DFT results

Tl2WO4 (P-3m1), (0001) surface by r2SCAN → surface energy 0.09 J/m²